Simulation summary

ZrSnSe2Te2 (space group P-3m1), +1.5% biaxial strain in the (0001) plane / HSE06+D3(BJ) / calculated band gap: 0.00 eV
Hf5Hg4Al (space group P4/mmm) / DFT-r2SCAN / volume: 20.1 Å³ per atom